Task: estimate the r²SCAN molecular dynamics result for one impact of a neutral 50 eV Ar atom on F-terminated Si(100)-(2×1) (one F per dimer atom) (normal incidence aimed 1.28 Å from F and 1.26 Å from Si, the first 1.5 Å above the top and the second at the top, slab at 0 K) (remark: not checked against measurements; one trajectory, not a mean).
Answer: exit energy of the reflected Ar 3.10 eV, reflected Ar energy as a percentage of its incident energy 6.2 %, angle between the outgoing direction of the reflected Ar and the surface normal 13 deg and Ar scattering angle on reflection (0 = undeflected) 167 deg